Simulation summary

Q: What does r²SCAN+rVV10 give for CdZn4Te4Se (Imm2)?
A: The c_v at 298 K is 0.249 kJ/(kg K).

Q: What does r²SCAN+rVV10 give for ordered GaSb0.5P0.5 (P-4m2, no. 115)?
A: The c_v at 298 K is 0.313 kJ/(kg K).

Q: What does r²SCAN+U give for CrV(PO4)2F2 (P-1, no. 2)?
A: The c_v at 298 K is 0.700 kJ/(kg K).

Q: What does r²SCAN+rVV10 give for Te3SeO8 (P-1, no. 2)?
A: The c_v at 298 K is 0.396 kJ/(kg K).

Q: What does r2SCAN give for matlockite-type PbBrF?
A: The c_v at 298 K is 0.236 kJ/(kg K).

Q: What does r²SCAN+rVV10 give for CdInPSe (R3m, no. 160)?
A: The c_v at 298 K is 0.276 kJ/(kg K).

Q: What does r²SCAN+U give for PbMnO(BO3) (Pnma, no. 62)?
A: The c_v at 298 K is 0.359 kJ/(kg K).

Q: What does r²SCAN+U give for MgAl2VO6 (P1, no. 1)?
A: The c_v at 298 K is 0.755 kJ/(kg K).

Task: estimate the r2SCAN result for YBO3 (R-3c, no. 167).
Answer: c_v at 298 K 0.550 kJ/(kg K)

Q: What does r2SCAN give for InHfSbO6 (P-31c, no. 163)?
A: The c_v at 298 K is 0.330 kJ/(kg K).

Task: estimate the r2SCAN result for SrCa2WO6 (R3, no. 146).
Answer: c_v at 298 K 0.441 kJ/(kg K)

Q: What does r2SCAN give for RhSi2O(PO4)3 (P321, no. 150)?
A: The c_v at 298 K is 0.619 kJ/(kg K).